Relaxed structures from a DFT study of an Al vacancy near the interface of SiO2 on the polar faces of Al0.25Ga0.75N

They can include metastable forms and reference structures, such as a clean host or a free molecule. Learned potentials proposed many of the starting structures, and made any amorphous part.

A periodic cell (Al19Ga59H6N75O73Si33, charge +1), relaxed in r2SCAN:
265
Lattice="11.4786 0 0 -0.4415 11.4701 0 0.8757 -0.6175 24.9292" pbc="T T T"
N 2.305 8.792 0.444
N 8.499 7.117 0.491
N 4.639 11.019 0.624
N 9.4 4.09 0.719
N 3.298 5.669 0.733
N 0.166 6.396 0.71
N 5.427 7.873 0.701
N 6.242 4.821 0.789
N 1.881 0.372 0.875
N 7.218 1.823 0.936
N 1.039 3.348 0.859
N 10.759 9.516 0.852
N 7.782 10.268 0.864
N 10.363 1.088 0.965
N 4.15 2.654 0.987
Ga 10.298 7.663 1.222
Ga 4.096 9.249 1.219
Ga 3.748 0.804 1.319
Ga 11.156 4.651 1.34
Ga 8.032 5.354 1.259
Ga 1.926 6.99 1.264
Ga 7.227 8.457 1.305
Al 1.061 10.021 1.274
Ga 6.801 0 1.425
Ga 8.999 2.334 1.45
Ga 2.791 3.929 1.435
Al 5.023 6.118 1.389
Al 9.483 10.8 1.443
Al 0.594 1.611 1.461
Ga 5.923 3.103 1.563
N 10.284 7.676 3.205
N 4.112 9.177 3.214
N 1.116 9.948 3.195
N 3.732 0.825 3.288
N 0.621 1.611 3.329
N 11.161 4.644 3.293
N 8.035 5.394 3.256
N 5.015 6.165 3.295
N 1.976 6.974 3.256
N 7.177 8.421 3.263
N 9.456 10.743 3.325
N 6.809 -0.025 3.41
N 8.938 2.34 3.423
N 2.809 3.962 3.376
N 5.94 3.119 3.503
Al 5.428 7.952 3.85
Ga 10.81 9.452 3.843
Ga 1.955 0.295 3.871
Ga 10.328 1.077 3.922
Ga 1.029 3.4 3.947
Ga 9.385 4.162 3.925
Al 6.326 4.925 3.937
Al 3.264 5.717 3.91
Ga 0.171 6.441 3.86
Ga 8.534 7.163 3.879
Al 2.392 8.725 3.878
Ga 4.113 2.613 3.959
Ga 7.713 10.166 4.02
Ga 4.559 10.971 3.969
Ga 7.197 1.738 4.058
N 1.893 0.342 5.817
N 6.324 4.951 5.838
N 3.239 5.752 5.818
N 0.188 6.424 5.841
N 8.543 7.207 5.835
N 5.445 8.043 5.765
N 2.394 8.705 5.807
N 10.797 9.479 5.793
N 10.264 1.059 5.865
N 4.094 2.654 5.904
N 0.971 3.424 5.884
N 9.419 4.185 5.883
N 4.414 10.973 5.854
N 7.096 1.687 6.158
Al 1.923 6.974 6.415
Ga 10.319 7.72 6.437
Ga 7.237 8.563 6.389
Al 4.14 9.264 6.426
Ga 1.069 10.024 6.436
Ga 9.38 10.688 6.361
Ga 3.676 0.834 6.454
Ga 0.593 1.598 6.467
Ga 9.055 2.398 6.508
Ga 2.755 3.965 6.459
Al 11.178 4.692 6.451
Ga 8.07 5.459 6.528
Ga 5.016 6.268 6.499
Ga 5.81 3.234 6.565
N 6.964 0.448 6.748
N 6.816 0.388 8.11
N 11.181 4.708 8.335
N 1.928 6.995 8.319
N 9.418 10.799 8.31
N 3.66 0.942 8.423
N 0.634 1.605 8.413
N 8.992 2.45 8.398
N 2.789 3.96 8.396
N 10.278 7.801 8.386
N 7.127 8.553 8.378
N 4.181 9.279 8.351
N 1.062 10.126 8.41
N 5.819 3.33 8.49
N 8.022 5.489 8.476
N 5.049 6.306 8.496
Ga 0.123 6.502 8.943
Ga 2.369 8.789 8.911
Ga 7.673 10.312 8.923
Al 1.943 0.401 9.041
Ga 10.303 1.123 8.965
Ga 7.207 2.1 9.044
Al 4.083 2.73 8.967
Ga 1.016 3.425 9.039
Ga 9.429 4.24 9.034
Ga 3.263 5.727 9.039
Ga 10.771 9.566 9.046
Ga 4.489 11.082 8.956
Ga 8.517 7.292 9.07
Al 5.42 8.063 9.122
Al 6.302 5.039 9.163
N 4.067 2.78 10.795
N 2.352 8.732 10.85
N 7.66 10.364 10.831
N 10.288 1.155 10.862
N 9.427 4.157 10.934
N 0.144 6.537 10.864
N 4.541 11.081 10.935
N 1.99 0.43 10.989
N 7.242 1.979 10.962
N 0.98 3.351 10.981
N 3.193 5.768 11.024
N 8.52 7.303 11.008
N 10.805 9.627 11.046
N 6.309 4.988 11.111
N 5.336 8.13 11.115
Al 1.865 6.999 11.209
Ga 6.781 0.173 11.49
Ga 3.8 1.049 11.509
Al 9.021 2.42 11.549
Ga 11.194 4.721 11.531
Ga 9.411 10.877 11.528
Al 0.545 1.581 11.55
Ga 5.796 3.143 11.601
Ga 7.2 8.596 11.635
Al 3.942 9.39 11.638
Ga 1.164 10.096 11.559
Ga 2.728 3.941 11.672
Ga 8.156 5.469 11.665
Ga 10.313 7.79 11.728
Ga 4.962 6.268 11.81
O 5.063 1.984 13.019
O 2.714 9.812 13.095
O 6.93 -0.041 13.25
O 11.71 0.994 13.162
O 9.302 2.172 13.235
H 2.777 3.829 13.187
H 10.508 7.911 13.243
O 11.415 5.194 13.261
O 8.722 5.329 13.364
O 7.545 8.964 13.39
O 4.985 6.058 13.627
O 9.082 11.078 13.674
Si 10.294 1.123 13.942
Si 7.5 10.446 14.005
Si 10.106 5.282 14.19
Si 5.203 2.286 14.639
O 3.255 7.714 14.568
O 6.388 3.422 14.737
Si 3.019 9.303 14.673
O 4.426 10.032 14.918
Si 4.126 6.385 14.958
O 3.731 2.739 15.131
O 10.159 4.021 15.193
O 2.994 5.25 15.248
O 10.119 6.582 15.185
O 5.608 1.023 15.547
O 10.615 1.48 15.479
O 6.945 10.511 15.528
O 1.151 3.253 15.669
Si 2.686 3.764 15.823
O 1.903 9.564 15.815
O 7.762 5.609 15.865
Si 5.394 10.927 15.857
Si 11.063 2.977 16.001
Si 7.121 4.098 16.038
O 5.027 6.631 16.322
Si 8.953 6.687 16.287
O 8.642 8.284 16.517
O 8.125 3.028 16.719
O 10.934 9.668 16.65
O 5.905 4.304 17.093
Si 0.983 9.394 17.166
O 2.967 3.778 17.392
Si 9.484 9.404 17.355
O 4.932 10.575 17.352
O 10.611 3.087 17.561
Si 5.573 5.793 17.643
O 8.617 10.752 17.631
O 9.461 6.187 17.741
O 1.081 7.924 17.894
Si 9.054 2.982 18.062
O 1.459 10.522 18.252
O 6.907 6.298 18.466
O 4.377 5.647 18.708
Si 3.131 4.605 18.751
Si 5.394 -0.464 18.914
O 8.875 1.602 18.859
Si 8.412 5.791 18.915
O 9.887 8.916 18.853
Si 8.486 0.048 18.967
O 1.823 5.53 18.983
O 4.5 0.881 19.113
O 8.553 4.177 19.051
O 6.916 -0.074 19.199
Si 1.376 7.06 19.267
Si 1.712 -0.379 19.777
O 3.423 3.429 19.811
O 4.468 9.71 19.783
O 2.116 1.176 19.971
O 2.595 7.818 20.008
Si 3.603 1.847 20.081
Si 9.97 9.838 20.196
O 11.223 10.847 20.208
O 8.885 6.503 20.282
O 11.563 6.89 20.254
O 8.69 10.805 20.274
Si 3.286 9.095 20.717
O 2.186 10.277 20.832
Si 10.177 7.117 21.049
O 10.033 8.708 21.334
O 4.362 1.868 21.507
O 5.783 -0.302 22.11
O 3.655 8.621 22.236
O 10.102 6.422 22.549
Si 5.251 1.121 22.608
O 1.563 7.27 23.243
O 6.149 8.602 23.199
O 5.36 4.126 23.261
O 11.479 4.229 23.322
O 6.457 1.876 23.402
O 10.185 1.865 23.405
O 8.784 4.069 23.425
O 2.76 4.651 23.353
O 7.4 6.206 23.402
O 1.54 0.838 23.525
O 4.686 6.557 23.544
Si 2.711 8.338 23.542
O 8.74 8.278 23.591
Ga 6.034 10.345 23.55
O 7.78 10.87 23.581
Ga 1.2 5.529 23.679
Si 8.961 6.688 23.673
O 2.016 9.823 23.679
O 10.351 10.296 23.663
O 4.127 0.632 23.752
Si 10.209 3.407 23.824
Ga 7.025 3.651 23.756
Si 6.154 7.188 23.849
Ga 11.274 0.547 23.899
Si 4.211 5.025 23.856
Si 2.72 -0.093 24.042
Si 8.868 9.807 24.016
H 8.044 1.165 24.839
H 1.946 2.722 24.762
H 11.576 9 24.76
H 5.146 2.088 24.904

A periodic cell (Al19Ga59H6N75O73Si33, charge +2, net moment 1 μB), relaxed in r2SCAN:
265
Lattice="11.4786 0 0 -0.4415 11.4701 0 0.8757 -0.6175 24.9292" pbc="T T T"
N 2.303 8.823 0.425
N 8.503 7.16 0.483
N 4.629 11.051 0.583
N 9.411 4.147 0.675
N 6.254 4.899 0.735
N 3.305 5.702 0.713
N 0.166 6.431 0.692
N 5.424 7.919 0.663
N 1.884 0.403 0.849
N 1.04 3.383 0.843
N 10.763 9.545 0.836
N 7.791 10.31 0.845
N 10.384 1.121 0.912
N 7.23 1.896 0.86
N 4.132 2.688 0.921
Ga 10.302 7.698 1.227
Ga 4.093 9.279 1.196
Ga 6.803 0.072 1.333
Ga 3.742 0.841 1.288
Ga 11.163 4.689 1.335
Ga 8.051 5.398 1.26
Ga 1.92 7.02 1.257
Ga 7.225 8.494 1.287
Al 1.058 10.052 1.27
Al 0.6 1.646 1.448
Ga 9.03 2.382 1.39
Ga 2.786 3.962 1.426
Al 5.024 6.173 1.375
Al 9.503 10.844 1.415
Ga 5.909 3.167 1.47
N 8.044 5.438 3.244
N 1.98 7.006 3.246
N 10.283 7.715 3.21
N 7.165 8.464 3.236
N 4.115 9.211 3.197
N 1.116 9.98 3.192
N 6.785 0.074 3.314
N 3.731 0.859 3.26
N 0.637 1.64 3.315
N 8.988 2.396 3.336
N 11.179 4.684 3.282
N 5.014 6.212 3.274
N 9.468 10.793 3.289
N 5.913 3.201 3.386
N 2.816 3.991 3.357
Ga 1.958 0.324 3.868
Ga 10.337 1.117 3.92
Ga 7.217 1.862 3.922
Ga 4.13 2.651 3.935
Ga 1.038 3.43 3.945
Ga 9.405 4.202 3.921
Al 6.327 4.97 3.915
Al 3.268 5.744 3.904
Ga 0.172 6.476 3.87
Ga 8.526 7.214 3.888
Al 5.433 7.981 3.857
Al 2.391 8.752 3.872
Ga 10.799 9.496 3.855
Ga 7.685 10.254 3.854
Ga 4.571 11.011 3.863
N 1.942 0.343 5.821
N 7.272 2.126 5.824
N 6.33 4.993 5.817
N 3.238 5.757 5.811
N 0.195 6.453 5.849
N 8.542 7.231 5.848
N 5.422 8.023 5.78
N 2.406 8.724 5.806
N 10.81 9.507 5.81
N 7.848 10.089 5.777
N 4.33 10.933 5.791
N 10.338 1.115 5.863
N 4.119 2.662 5.882
N 1.003 3.447 5.881
N 9.467 4.228 5.873
Al 1.928 6.975 6.427
Ga 3.68 0.889 6.509
Ga 0.632 1.632 6.485
Ga 9.055 2.418 6.488
Ga 5.859 3.237 6.523
Ga 2.78 3.969 6.465
Al 11.203 4.709 6.462
Ga 8.092 5.453 6.525
Ga 5.006 6.246 6.514
Ga 10.32 7.744 6.466
Ga 7.167 8.448 6.528
Al 4.131 9.191 6.485
Ga 1.083 10.03 6.467
Ga 9.507 10.795 6.473
N 11.196 4.675 8.35
N 1.939 6.964 8.328
N 3.678 0.897 8.448
N 0.659 1.58 8.428
N 8.999 2.391 8.397
N 2.82 3.923 8.401
N 10.291 7.778 8.418
N 4.187 9.23 8.384
N 1.085 10.1 8.434
N 9.465 10.774 8.397
N 5.865 3.241 8.462
N 8.044 5.443 8.48
N 5.065 6.253 8.51
N 7.142 8.473 8.477
N 6.776 0.116 8.673
Ga 2.381 8.754 8.947
Ga 10.325 1.105 9.01
Al 4.119 2.684 8.976
Ga 9.435 4.181 9.038
Ga 0.134 6.471 8.961
Ga 7.712 10.249 9.014
Al 1.962 0.374 9.079
Ga 7.23 1.972 9.057
Ga 1.042 3.395 9.053
Ga 3.276 5.691 9.052
Ga 8.536 7.236 9.12
Ga 10.803 9.539 9.104
Ga 4.516 11.034 9.068
Al 6.325 4.966 9.155
Al 5.428 8.01 9.182
N 4.09 2.737 10.805
N 10.308 1.124 10.906
N 0.163 6.497 10.885
N 2.368 8.688 10.877
N 7.711 10.29 10.934
N 2.003 0.399 11.023
N 7.263 1.935 11.007
N 0.997 3.313 10.997
N 9.447 4.108 10.953
N 3.208 5.726 11.037
N 4.526 11.028 11.05
N 6.324 4.938 11.113
N 8.546 7.247 11.06
N 10.842 9.588 11.101
Al 1.883 6.959 11.233
N 5.348 8.084 11.164
Ga 6.799 0.116 11.532
Ga 11.215 4.68 11.539
Ga 3.812 1.017 11.57
Al 0.561 1.543 11.592
Al 9.033 2.373 11.595
Ga 5.819 3.092 11.615
Ga 1.195 10.063 11.625
Ga 9.448 10.838 11.591
Ga 2.753 3.9 11.674
Ga 8.16 5.42 11.672
Ga 7.221 8.539 11.704
Al 3.944 9.339 11.691
Ga 4.977 6.221 11.825
Ga 10.342 7.75 11.764
O 5.057 1.956 13.044
O 2.65 9.775 13.118
O 11.723 0.944 13.203
H 2.776 3.784 13.195
O 6.958 -0.061 13.299
O 9.327 2.136 13.281
O 11.407 5.145 13.277
H 10.534 7.86 13.281
O 8.726 5.227 13.379
O 7.542 8.915 13.463
O 4.996 6.019 13.641
O 9.097 11.035 13.746
Si 10.31 1.08 13.992
Si 7.506 10.409 14.058
Si 10.114 5.23 14.221
O 3.265 7.694 14.566
Si 5.2 2.261 14.661
Si 2.993 9.276 14.685
O 6.388 3.395 14.759
O 4.395 10.031 14.893
Si 4.129 6.361 14.963
O 3.73 2.722 15.147
O 10.171 3.994 15.24
O 2.986 5.234 15.243
O 10.095 6.556 15.176
O 10.634 1.45 15.526
O 5.601 1.002 15.575
O 6.914 10.466 15.571
O 1.158 3.23 15.698
Si 2.689 3.752 15.832
O 1.885 9.535 15.826
O 7.753 5.587 15.857
Si 5.363 10.899 15.859
Si 11.077 2.945 16.044
Si 7.117 4.073 16.057
O 5.023 6.61 16.331
Si 8.935 6.67 16.288
O 8.622 8.265 16.512
O 10.907 9.648 16.639
O 8.132 3.018 16.741
O 5.907 4.289 17.117
Si 0.951 9.382 17.163
Si 9.459 9.391 17.348
O 4.855 10.538 17.342
O 2.982 3.789 17.398
O 10.619 3.069 17.601
O 8.604 10.747 17.623
Si 5.574 5.782 17.655
O 9.454 6.172 17.739
O 1.06 7.921 17.9
Si 9.057 2.971 18.087
O 1.416 10.518 18.243
O 6.911 6.291 18.472
O 4.382 5.651 18.728
Si 3.125 4.624 18.752
O 9.859 8.905 18.847
Si 5.35 -0.442 18.881
Si 8.454 0.043 18.949
O 8.874 1.59 18.881
Si 8.414 5.781 18.923
O 1.819 5.548 18.981
O 6.875 -0.041 19.135
O 4.455 0.906 19.07
O 8.555 4.169 19.074
Si 1.37 7.072 19.271
Si 1.65 -0.371 19.755
O 3.382 3.446 19.819
O 4.442 9.773 19.82
O 2.051 1.189 19.916
Si 3.533 1.856 20.023
O 2.588 7.837 20.014
Si 9.921 9.838 20.183
O 11.16 10.866 20.19
O 8.889 6.493 20.291
O 11.566 6.903 20.267
O 8.619 10.774 20.262
Si 3.246 9.132 20.713
O 2.128 10.299 20.822
Si 10.175 7.13 21.046
O 10.009 8.718 21.329
O 4.259 1.835 21.473
O 5.922 -0.198 22.071
O 3.64 8.698 22.245
Si 5.197 1.151 22.544
O 10.121 6.46 22.561
O 6.132 8.62 23.133
O 5.362 4.139 23.219
O 1.575 7.279 23.212
O 6.376 2.006 23.299
O 8.825 4.112 23.348
O 11.51 4.24 23.267
O 2.762 4.655 23.344
O 10.186 1.892 23.389
O 7.408 6.213 23.389
O 1.559 0.877 23.481
O 4.716 6.548 23.491
Si 2.684 8.374 23.534
Ga 6.025 10.349 23.538
O 8.206 -0.573 23.582
O 8.7 8.307 23.579
O 10.344 10.326 23.617
O 4.15 0.558 23.691
Ga 7.075 3.847 23.719
Ga 1.2 5.549 23.66
Si 8.975 6.724 23.67
O 1.951 9.837 23.676
Si 10.236 3.441 23.785
Si 6.161 7.219 23.816
Ga 11.291 0.574 23.855
Si 4.201 5.043 23.851
Si 2.703 -0.085 24.018
Si 8.871 9.838 23.996
H 1.943 2.76 24.746
H 11.588 9.016 24.743
H 8.101 1.24 24.764
H 5.085 2.126 24.837

A periodic cell (Al19Ga59H6N75O73Si33, charge -1, net moment 2 μB), relaxed in r2SCAN:
265
Lattice="11.4786 0 0 -0.4415 11.4701 0 0.8757 -0.6175 24.9292" pbc="T T T"
N 2.293 8.829 0.438
N 8.493 7.163 0.487
N 4.621 11.051 0.581
N 9.399 4.143 0.678
N 6.239 4.878 0.744
N 3.291 5.705 0.718
N 0.156 6.435 0.706
N 5.419 7.917 0.676
N 1.032 3.383 0.846
N 10.756 9.554 0.839
N 7.78 10.317 0.835
N 1.875 0.404 0.855
N 10.373 1.126 0.919
N 7.222 1.888 0.862
N 4.132 2.686 0.943
Ga 10.29 7.704 1.24
Ga 4.093 9.288 1.226
Ga 3.743 0.838 1.32
Ga 11.149 4.686 1.345
Ga 8.028 5.391 1.263
Ga 1.918 7.022 1.274
Ga 7.214 8.503 1.302
Al 1.053 10.057 1.292
Ga 6.784 0.076 1.371
Ga 9.006 2.379 1.417
Ga 2.786 3.96 1.433
Al 5.018 6.16 1.379
Al 9.486 10.848 1.429
Al 0.592 1.645 1.462
Ga 5.909 3.152 1.511
N 8.032 5.437 3.245
N 10.271 7.717 3.215
N 7.154 8.468 3.241
N 4.104 9.207 3.203
N 1.105 9.979 3.202
N 6.77 0.076 3.311
N 3.727 0.853 3.273
N 0.627 1.639 3.32
N 8.972 2.393 3.345
N 11.166 4.683 3.285
N 5.003 6.205 3.275
N 1.968 7.004 3.253
N 9.452 10.794 3.295
N 5.907 3.193 3.41
N 2.805 3.991 3.361
Ga 1.96 0.328 3.891
Ga 10.321 1.123 3.933
Ga 9.387 4.192 3.937
Al 6.315 4.959 3.932
Al 3.259 5.74 3.91
Ga 0.16 6.475 3.878
Ga 8.507 7.214 3.895
Al 5.416 7.981 3.86
Al 2.388 8.754 3.889
Ga 10.783 9.502 3.865
Ga 7.653 10.273 3.887
Ga 7.204 1.845 4.04
Ga 4.126 2.642 3.953
Ga 1.029 3.43 3.95
Ga 4.573 11.014 3.981
N 1.915 0.353 5.831
N 6.312 4.991 5.824
N 3.223 5.747 5.815
N 8.521 7.229 5.85
N 5.4 8.012 5.775
N 2.378 8.693 5.812
N 10.794 9.508 5.814
N 7.825 10.101 5.79
N 4.409 10.931 5.845
N 10.323 1.124 5.868
N 7.246 1.995 5.904
N 4.11 2.65 5.891
N 0.995 3.449 5.882
N 9.466 4.235 5.878
N 0.18 6.448 5.853
Al 1.916 6.967 6.425
Al 4.126 9.252 6.441
Ga 1.083 10.031 6.439
Ga 3.733 0.82 6.463
Ga 0.616 1.629 6.471
Ga 8.974 2.404 6.464
Ga 5.907 3.168 6.489
Ga 2.786 3.947 6.455
Al 11.188 4.701 6.458
Ga 8.075 5.441 6.512
Ga 4.999 6.242 6.5
Ga 10.299 7.743 6.451
Ga 7.138 8.466 6.508
Ga 9.475 10.806 6.457
N 11.19 4.671 8.348
N 1.926 6.952 8.335
N 3.665 0.891 8.439
N 0.647 1.583 8.423
N 8.999 2.4 8.393
N 2.811 3.917 8.398
N 10.276 7.77 8.407
N 4.173 9.213 8.371
N 1.072 10.091 8.419
N 9.455 10.774 8.39
N 5.858 3.242 8.458
N 8.036 5.441 8.476
N 5.057 6.248 8.507
N 7.13 8.469 8.468
N 6.776 0.116 8.634
Al 4.12 2.674 8.94
Ga 0.117 6.464 8.944
Ga 2.38 8.753 8.911
Al 1.953 0.37 9.029
Ga 10.311 1.112 8.979
Ga 7.221 1.952 8.999
Ga 1.036 3.392 9.039
Ga 9.425 4.173 9.026
Ga 3.276 5.678 9.034
Ga 7.685 10.259 8.976
Ga 4.534 11.031 8.979
Al 6.317 4.955 9.136
Ga 8.517 7.232 9.102
Ga 10.787 9.533 9.062
Al 5.416 8.007 9.156
N 4.084 2.725 10.786
N 10.302 1.121 10.889
N 9.439 4.109 10.944
N 0.152 6.49 10.873
N 2.36 8.684 10.856
N 7.702 10.278 10.914
N 1.978 0.384 10.99
N 7.262 1.929 10.979
N 0.996 3.31 10.992
N 3.205 5.719 11.03
N 8.538 7.241 11.049
N 4.523 11.016 11.013
N 6.317 4.936 11.107
N 10.826 9.573 11.07
Al 1.877 6.951 11.178
N 5.343 8.078 11.155
Ga 6.792 0.115 11.489
Ga 3.791 0.987 11.46
Ga 11.204 4.674 11.526
Ga 9.436 10.83 11.517
Al 0.552 1.541 11.563
Al 9.022 2.373 11.561
Ga 5.822 3.082 11.581
Ga 1.173 10.046 11.552
Ga 2.752 3.888 11.663
Ga 8.163 5.407 11.668
Ga 10.33 7.74 11.741
Ga 7.22 8.536 11.685
Al 3.943 9.335 11.658
Ga 4.976 6.215 11.804
O 5.101 2.006 13.046
O 2.689 9.736 13.115
O 11.724 0.97 13.19
H 2.798 3.786 13.184
O 6.948 -0.069 13.269
O 9.314 2.144 13.259
O 11.399 5.139 13.27
H 10.535 7.859 13.255
O 8.7 5.273 13.391
O 7.539 8.916 13.455
O 4.99 6.047 13.638
O 9.095 11.045 13.747
Si 10.302 1.088 13.96
Si 7.51 10.417 14.026
Si 10.093 5.245 14.194
Si 5.228 2.29 14.647
O 3.288 7.708 14.661
Si 3.015 9.29 14.688
O 6.4 3.436 14.788
O 4.398 10.068 14.923
Si 4.152 6.364 14.975
O 3.752 2.724 15.161
O 10.164 4.012 15.236
O 10.112 6.558 15.185
O 3.006 5.239 15.261
O 10.631 1.465 15.5
O 5.64 1.036 15.573
O 6.936 10.486 15.553
O 1.166 3.239 15.687
Si 2.702 3.752 15.827
O 1.891 9.564 15.823
O 7.768 5.596 15.913
Si 5.395 10.933 15.856
Si 11.078 2.958 16.013
Si 7.139 4.081 16.084
O 5.062 6.584 16.343
Si 8.964 6.676 16.297
O 8.644 8.272 16.529
O 10.922 9.673 16.653
O 8.151 3.01 16.753
O 5.944 4.273 17.169
Si 0.972 9.405 17.165
O 2.983 3.782 17.399
Si 9.475 9.404 17.358
O 4.92 10.576 17.353
O 10.642 3.065 17.584
O 8.608 10.752 17.641
Si 5.599 5.771 17.676
O 9.482 6.191 17.756
O 1.071 7.942 17.907
Si 9.087 2.972 18.088
O 1.443 10.543 18.241
O 6.928 6.29 18.503
O 4.391 5.645 18.734
Si 3.134 4.616 18.752
Si 5.381 -0.445 18.906
O 8.902 1.595 18.892
Si 8.44 5.79 18.933
O 9.883 8.919 18.855
Si 8.479 0.048 18.976
O 1.829 5.549 18.964
O 4.483 0.899 19.093
O 8.594 4.176 19.073
O 6.904 -0.042 19.187
Si 1.383 7.074 19.271
Si 1.694 -0.365 19.767
O 3.395 3.442 19.819
O 4.456 9.738 19.786
O 2.106 1.186 19.966
O 2.611 7.824 20.002
Si 3.592 1.86 20.075
Si 9.963 9.845 20.196
O 11.196 10.881 20.182
O 8.91 6.51 20.295
O 11.58 6.89 20.266
O 8.662 10.783 20.28
Si 3.279 9.112 20.721
O 2.155 10.273 20.814
Si 10.198 7.127 21.068
O 10.067 8.721 21.33
O 4.367 1.886 21.484
O 5.785 -0.28 22.086
O 3.649 8.648 22.235
Si 5.258 1.143 22.59
O 10.112 6.452 22.566
O 6.155 8.623 23.147
O 5.348 4.16 23.238
O 1.558 7.304 23.229
O 11.48 4.273 23.277
O 2.755 4.695 23.335
O 6.463 1.919 23.352
O 10.211 1.91 23.36
O 8.781 4.089 23.369
O 7.405 6.245 23.387
O 8.207 -0.577 23.542
O 1.55 0.867 23.477
O 4.687 6.589 23.526
Ga 6.02 10.359 23.536
O 8.745 8.32 23.562
Si 2.7 8.373 23.551
O 2.012 9.859 23.65
O 10.34 10.344 23.607
O 4.126 0.657 23.72
Ga 7.022 3.699 23.736
Ga 1.193 5.565 23.688
Si 8.96 6.734 23.681
Si 10.211 3.451 23.793
Si 4.206 5.06 23.85
Si 6.153 7.224 23.834
Ga 11.286 0.587 23.88
Si 2.719 -0.061 24.028
Si 8.867 9.85 23.995
H 11.582 9.024 24.746
H 8.059 1.238 24.766
H 1.937 2.756 24.75
H 5.094 2.115 24.86
